Simulation summary

With LDA, we obtain for the (11-20) surface of In4PAs3 (R-3m) (7.9 Å film) a density of states within about 0.2 eV of the Fermi level of 0.435 states/eV per atom.